DFT results

We ran r2SCAN on HSE06 geometries on P on the N site in β-silicon nitride in P6_3/m, hexagonal (charge -1, spin 1/2, on the N site with 3 Si at a mean 1.74 Å, about C1 symmetry, nucleus: P with 3 Si at 2.08 to 2.18 Å, part of the defect, 2.18 Å from the atom with the most spin) (remark: this charge is never the stable one) and found that its Voronoi spin population of the atom is 0.005 electrons. When O on the C site in 3C-silicon carbide (3C polytype, charge +1, spin 1/2, about Td symmetry, nucleus: Si with 3 C at 1.84 Å and 1 O at 2.02 Å, with the most spin, mean of 4 alike) is calculated with PBEsol on HSE06 geometries (remark: the cell is far too small for this state), the Voronoi spin population of the atom is 0.034 electrons. When a defect pair of a Zn substitutional and F at an interstitial site in c-silicon (charge 0, spin 1/2, about Cs symmetry, nucleus: Si with 4 Si at 2.36 Å, 3.7 Å from the atom with the most spin, mean of 2 alike) is calculated with PBEsol on HSE06 geometries, the Voronoi spin population of the atom is 0.023 electrons. When a defect pair of As on the Si site and N on the O site in low quartz (silicon dioxide) (charge -1, spin 1/2, about C1 symmetry, nucleus: Si with 4 O at 1.61 to 1.62 Å, 3.14 Å from the atom with the most spin) is calculated with DD-PBE0 on HSE06 geometries (remark: this charge is never the stable one), the Voronoi spin population of the atom is 0.005 electrons. We ran PBEsol on HSE06 geometries on C on the O site in rutile stannic oxide (charge -1, spin 1/2, about C2v symmetry, nucleus: Sn with 5 O at 2.06 to 2.12 Å and 1 C at 2.08 Å, 2.08 Å from the atom with the most spin, mean of 3 alike) and found that its Voronoi spin population of the atom is 0.003 electrons. When Si on the Hf site in m-hafnium dioxide (charge +1, spin 1/2, about C1 symmetry, nucleus: Hf with 7 O at 2.03 to 2.27 Å, 2.15 Å from the atom with the most spin) is calculated with PBEsol on HSE06 geometries, the Voronoi spin population of the atom is -0.001 electrons. We ran r2SCAN on HSE06 geometries on a defect pair of a N-on-O antisite and H at an interstitial site in orthorhombic Si2N2O (disilicon dinitride oxide) in Cmc2_1, orthorhombic (charge +1, spin 1/2, about Cs symmetry, nucleus: Si with 1 O at 1.62 Å and 3 N at 1.72 to 1.73 Å, 3.84 Å from the atom with the most spin, mean of 2 alike) and found that its Voronoi spin population of the atom is 0.000 electrons. When La on the Zr site in monoclinic zirconium oxide (charge 0, spin 1/2, about C1 symmetry, nucleus: La with 7 O at 2.25 to 2.44 Å, part of the defect, 2.37 Å from the atom with the most spin) is calculated with PBEsol on HSE06 geometries (remark: a lower, rearranged state exists), the Voronoi spin population of the atom is 0.027 electrons. When interstitial H in HfZrO4 in Pc (polar orthorhombic phase, Hf and Zr in alternate (001) planes, charge 0, spin 1/2, about C1 symmetry, nucleus: Zr with 7 O at 2.10 to 2.29 Å and 1 H at 2.56 Å, with the most spin) is calculated with DD-PBE0 on HSE06 geometries (remark: this charge is never the stable one), the Voronoi spin population of the atom is 0.341 electrons.